{"compound": "the gas-phase reaction TeH(tBu) → TeH2 + Me2C=CH2", "method": "ωB97M(2)//PBE0-D3(BJ)", "remark": "not checked against measurements", "activation enthalpy at 298 K (one step) [kJ/mol]": 220.3}
{"compound": "gas-phase reaction CoCp2 + Si(OH)(NH2)3 → Co(OSi(NH2)3)Cp + CpH", "system": "second reactant: a molecular model of a silanol on nitride; surface modeled: silicon nitride", "method": "ωB97M-V//ωB97X-D3(BJ)", "remark": "not checked against measurements; another of the model's groups binds in the highest saddle, which may lie too low", "activation enthalpy at 298 K (from separated reactants, quartet path) [kJ/mol]": 43.2}
{"compound": "gas-phase reaction Lu(NEtMe)3 → LuH(NEtMe)2 + MeN=CHMe", "method": "CCSD(T)//PBE0-D3(BJ)", "remark": "not checked against measurements; the saddle lies below the separated products", "activation enthalpy at 298 K (one step) [kJ/mol]": 84.3}
{"compound": "gas-phase reaction PH2(nPr) → PH3 + propene", "method": "ωB97M(2)//PBE0-D3(BJ)", "remark": "not checked against measurements", "activation enthalpy at 298 K (one step) [kJ/mol]": 299.7}
{"compound": "metathesis reaction MoBr4 + SiH2Cl2 → MoBr3Cl + SiH2BrCl in the gas phase", "method": "PBE0-D3(BJ)//ωB97X-D3(BJ)", "remark": "not checked against measurements", "activation enthalpy at 298 K (from separated reactants, triplet path) [kJ/mol]": 68.7}
{"compound": "gas-phase reaction Si(CH3)3(N(CH3)2) + SiH(OSiH3)3 → SiH(CH3)3 + Si(OSiH3)3(N(CH3)2)", "system": "second reactant: a molecular model of a hydride; surface modeled: silica", "method": "ωB97M-V//ωB97X-D3(BJ)", "remark": "not checked against measurements", "activation enthalpy at 298 K (from separated reactants, singlet path) [kJ/mol]": 93.9}
{"compound": "metathesis reaction MoOF4 + SiH2Cl2 → MoOClF3 + SiH2ClF in the gas phase", "method": "ωB97M-V//ωB97X-D3(BJ)", "remark": "not checked against measurements", "activation enthalpy at 298 K (from separated reactants, singlet path) [kJ/mol]": 47.3}
{"compound": "gas-phase reaction TeHMe → Te + CH4", "method": "PBE0-D3(BJ)", "remark": "not checked against measurements; the products need a change of spin", "activation enthalpy at 298 K (one step) [kJ/mol]": 163.4, "activation entropy at 298 K and 1 bar (one step) [J/(mol K)]": -2}
{"compound": "the gas-phase ligand exchange Pt(MeCp)(CH3)3 + SiH2Cl2 → PtH(MeCp)(CH3)2 + SiHCl2CH3", "method": "PBE0-D3(BJ)//ωB97X-D3(BJ)", "remark": "not checked against measurements; part of the path wasn't followed, so the barrier may be higher", "activation enthalpy at 298 K (from separated reactants, singlet path) [kJ/mol]": 129.3}
{"compound": "the gas-phase protolysis Pt(MeCp)(CH3)3 + CH3OH → Pt(CH3O)(MeCp)(CH3)2 + CH4", "method": "ωB97M-V//ωB97X-D3(BJ)", "remark": "this method missed its lab check on activation energies", "activation enthalpy at 298 K (from separated reactants, singlet path) [kJ/mol]": 179.1}
{"compound": "gas-phase reaction MgCp2 + NH3 → MgCp(NH2) + CpH", "method": "ωB97M(2)//PBE0-D3(BJ)", "remark": "not checked against measurements; the saddle lies below the separated products; the barrier from the reactants' complex may be much higher", "activation enthalpy at 298 K (one step, from separated reactants) [kJ/mol]": 83.0}
{"compound": "gas-phase reaction MoOF4 + Si(OH)2(OSiH3)2 → MoO(OSi(OH)(OSiH3)2)F3 + HF", "system": "second reactant: a molecular model of a geminal silanol; surface modeled: silica", "method": "PBE0-D3(BJ)//ωB97X-D3(BJ) (ωB97X-V for some structures)", "remark": "not checked against measurements", "activation enthalpy at 298 K (from separated reactants, singlet path) [kJ/mol]": 3.8}